DFT results

compound & space group & case & functional & remark & result & lab value \\
\hline
Ta$_{2}$W & - & (001)-oriented slab, about 10 Å thick, with V for the outermost Ta & DFT (PBEsol) & - & work function φ 3.70 eV & - \\
ScTiCu$_{4}$Al$_{2}$ & P4/mmm, no. 123 & Si-on-Al substitution (Si$_{Al}$) (14-fold site), 1 in 8 & hybrid DFT (HSE06) & - & mean density of states in a window of roughly ±0.4 eV centred on E$_{F}$ 0.227 states/eV per atom & - \\
PdNi$_{2}$Sn & P4/mmm, no. 123 & Zn-on-Pd substitution (Zn$_{Pd}$), 1 in 8 & DFT (PBEsol) & doubtful: the average over energy may be far from the value at the Fermi level itself, and can even change the other way & mean density of states in a window of roughly ±0.4 eV centred on E$_{F}$ 0.480 states/eV per atom & - \\
beta-KP$_{2}$SbSe$_{6}$ & - & neutral P vacancy (V$_{P}$) (site 2 of 2), 40-atom cell & DFT (LDA) & - & total spin magnetic moment of the cell 1 μ_B; largest single-site spin moment (m$_{max}$) 0.465 μ_B & - \\
SrRuIrGa$_{2}$ & I-4m2, no. 119 & (100) face, 8.5 Å film & DFT (r2SCAN) & - & mean density of states in a window of roughly ±0.2 eV centred on E$_{F}$ 0.660 states/eV per atom & - \\
SrNiCu$_{2}$ & R3m, no. 160 & (11-20) face, 8.2 Å film & DFT (PBEsol) & - & calculated band gap 0.00 eV & - \\
Ti$_{4}$CuTe$_{8}$ & F-43m, no. 216 & - & DFT (r2SCAN) & - & mean density of states in a window of roughly ±0.4 eV centred on E$_{F}$ 0.667 states/eV per atom & - \\
Sc$_{3}$Pd$_{2}$Al$_{2}$Ga$_{2}$ & Pm, no. 6 & - & DFT (PBEsol) & - & E$_{f}$ -0.82 eV/atom & - \\
akimotoite (MgSiO3) & R-3 & Fe substituting for Mg, 1 in 8 & DFT (r2SCAN) & - & total spin magnetic moment of the cell 4 μ_B; largest single-site spin moment (m$_{max}$) 3.473 μ_B & - \\
alpha-Rb$_{2}$Te & - & (001) face, 10.9 Å film & DFT (PBEsol) & - & calculated band gap 1.69 eV & bulk Rb2Te (phase not stated): band gap 3.3 eV \\
Be$_{8}$Se$_{5}$O$_{3}$ & Cm, no. 8 & - & PBEsol+D3(BJ) & - & hole effective mass (harmonic mean over directions) 0.514 m₀; optical transition energy (median) 6.863 eV & - \\
Cu$_{2}$CdSiS$_{3}$Se & Cm, no. 8 & (010) face, 7.7 Å film & hybrid DFT (HSE06) & - & average nearest-neighbor distance ⟨d$_{NN}$⟩ 2.220 angstrom; z$_{max}$ − z$_{min}$ of the slab's atomic positions 7.835 angstrom; closest atom–atom distance 2.059 angstrom & - \\
NbSnTeS₂Se & Cm, No. 8 & - & HSE06+D3(BJ) & - & calculated band gap 0.00 eV & - \\
ordered In$_{0.25}$Ga$_{0.75}$Te$_{0.75}$S$_{0.25}$ & P3m1, no. 156 & neutral In self-interstitial (In$_{i}$), 32-atom cell, from the pure elements & MACE-MPA-0+D3(BJ) (machine-learned potential) & - & formation energy E$_{f}$ 0.73 eV & - \\
KScIn$_{2}$Br$_{6}$ & R3, no. 146 & neutral Br vacancy (V$_{Br}$) (site 1 of 2), 30-atom cell, from the pure elements & MS0 & doubtful: it includes the strain energy of another functional's geometry & formation energy E$_{f}$ 3.24 eV & - \\
BaCuO$_{4}$ & P-1, no. 2 & - & DFT (r2SCAN) & doubtful & hole effective mass (harmonic mean over directions) 2.783 m₀ & - \\